DFT results

We ran a mean-field microkinetic model on optB88-vdW//rev-vdW-DF2 (worse than guessing on published processes) on thermal ALD of NiSi on Ni/Si-terminated NiSi(111) from Ni(dmap)2, then SiH2Cl2 (doses: 10 Pa for 2 s then 100 Pa for 10 s, with 5 s purges, dmap: 1-dimethylamino-2-propoxide) (remark: this model missed its lab check; the precursor already loosens a ligand as it lands; the model has no sink for the precursor's carbon, so any that stays limits growth; saturation is unsure, as dense layers rebuild the surface; no growth of NiSi, with solid SiO2 favoured; that may be false, as this functional puts deposition too far uphill) and found that its net Ni gain per ALD cycle at a substrate temperature of 100 °C is 0.00 atoms/nm² and its net Si gain per ALD cycle at a substrate temperature of 100 °C is 0.00 atoms/nm².
We ran a mean-field microkinetic model on rev-vdW-DF2 (worse than guessing on published processes) on Ni(CO)4/SiH4 thermal ALD of NiSi2 (Ni(CO)4 dosed first) on Si-terminated NiSi2(111) (doses: 10 Pa for 2 s then 100 Pa for 10 s, with 5 s purges) (remark: this model missed its lab check; growth from the precursor alone may be false; the model has no sink for the precursor's carbon, so any that stays limits growth; saturation is unsure, as dense layers rebuild the surface; self-limited growth, off the film's composition; not yet steady) and found that its net Ni gain per ALD cycle at a substrate temperature of 200 °C is 0.37 atoms/nm² and its net Si gain per ALD cycle at a substrate temperature of 200 °C is 0.12 atoms/nm².
When thermal ALD of Ni2Si on Ni-terminated δ-Ni2Si(100) (axes b < a < c) from Ni(tmeda)Cl2, then SiH2Cl2 (doses: 10 Pa for 2 s then 100 Pa for 10 s, with 5 s purges, tmeda: tetramethylethylenediamine) is calculated with a mean-field microkinetic model on r2SCAN+rVV10//rev-vdW-DF2 (worse than guessing on published processes) (remark: this model missed its lab check; growth from the precursor alone may be false; the model has no sink for the precursor's carbon, so any that stays limits growth; some by-products' volatility is assumed; the precursor may be bound too weakly, as this method favours another spin; saturation is unsure, as dense layers rebuild the surface; self-limited growth, off the film's composition; the amount may depend on the film's assumed reach), the net Ni gain per ALD cycle at a substrate temperature of 100 °C is 14 atoms/nm², the net Si gain per ALD cycle at a substrate temperature of 100 °C is 29 atoms/nm², the net Ni gain per ALD cycle at a substrate temperature of 200 °C is 23 atoms/nm², the net Si gain per ALD cycle at a substrate temperature of 200 °C is 47 atoms/nm², the net Ni gain per ALD cycle at a substrate temperature of 300 °C is 29 atoms/nm² and the net Si gain per ALD cycle at a substrate temperature of 300 °C is 58 atoms/nm².